Calculated properties

We ran binary-encounter-Bethe (BEB) theory on G0W0 levels//ωB97X-D3(BJ) on gaseous HfF4(AsH3) (name: (arsine)tetrafluorohafnium) (remark: not checked against measurements) and found that its total ionization cross section at an incident electron energy of 100 eV is 12.8 Å², its total ionization cross section at an incident electron energy of 200 eV is 11.1 Å², its total ionization cross section at an incident electron energy of 500 eV is 7.06 Å² and its total ionization cross section at an incident electron energy of 1000 eV is 4.42 Å².
We ran binary-encounter-Bethe (BEB) theory on G0W0 levels//ωB97X-D3(BJ) on gaseous GeF4(thf) (name: tetrafluoro(tetrahydrofuran)germanium) (remark: not checked against measurements) and found that its total ionization cross section at an incident electron energy of 100 eV is 18.6 Å², its total ionization cross section at an incident electron energy of 200 eV is 16.0 Å², its total ionization cross section at an incident electron energy of 500 eV is 10.1 Å² and its total ionization cross section at an incident electron energy of 1000 eV is 6.28 Å².
We ran binary-encounter-Bethe (BEB) theory on G0W0 levels//ωB97X-D3(BJ) on gaseous SbCl2(NCO) (name: dichloro(isocyanato)antimony) (remark: not checked against measurements) and found that its total ionization cross section at an incident electron energy of 100 eV is 14.7 Å², its total ionization cross section at an incident electron energy of 200 eV is 11.6 Å², its total ionization cross section at an incident electron energy of 500 eV is 6.78 Å² and its total ionization cross section at an incident electron energy of 1000 eV is 4.10 Å².
We ran binary-encounter-Bethe (BEB) theory on G0W0 levels//ωB97X-D3(BJ) on gaseous SnO(OH)2 (name: dihydroxooxotin) (remark: not checked against measurements) and found that its total ionization cross section at an incident electron energy of 100 eV is 9.26 Å², its total ionization cross section at an incident electron energy of 200 eV is 7.70 Å², its total ionization cross section at an incident electron energy of 500 eV is 4.70 Å² and its total ionization cross section at an incident electron energy of 1000 eV is 2.89 Å².
When gaseous SeO2Br2 (name: dibromodioxoselenium) is calculated with binary-encounter-Bethe (BEB) theory on G0W0 levels//ωB97X-D3(BJ) (remark: not checked against measurements), the total ionization cross section at an incident electron energy of 100 eV is 13.5 Å², the total ionization cross section at an incident electron energy of 200 eV is 10.8 Å², the total ionization cross section at an incident electron energy of 500 eV is 6.34 Å² and the total ionization cross section at an incident electron energy of 1000 eV is 3.84 Å².